Simulation summary

heavily titanium-doped β-Ga$_2$O$_3$ (C2/m) with dopants occupying 4.17% of the gallium sites (1.6×10²¹ atoms/cm³), ordered array of neutral impurities, 6 nearest-neighbor O, pure host's r2SCAN lattice, local symmetry C$_s$, spin-orbit coupling neglected by r2SCAN meta-GGA (remark: not checked against measurements; dopant states pin the Fermi level, so the carrier count is an estimate) -> Ti share of the CB edge 2.6 %, CBM spin splitting (minority − majority) 0.016 eV